monoclinic HfO2 (space group P21/c), Tc on Hf's site, net spin 3 μB at charge 0 and 2 μB at charge -1 by r²SCAN + one-dimensional multiphonon theory with HSE06 coupling (remark: depends on where the coupling is taken; such values missed their lab check badly, and real capture can be far faster) → direct multiphonon capture cross-section at 300 K (electron capture at charge 0) 6.8e-15 cm²